| Crystal | Space group | Case | Theory | Length of the most stretched Si–O bond at 27.5% tensile strain [Å] | Length of the most stretched Si–O bond at 30% tensile strain [Å] | Length of the most stretched Si–O bond at 32.5% tensile strain [Å] |
|---|---|---|---|---|---|---|
| silicon dioxide | P3$_1$21 | α-quartz structure, uniaxial tension along [2$\bar{1}$$\bar{1}$0], all other stress components relaxed | r²SCAN | 1.749 | 1.772 | 1.798 |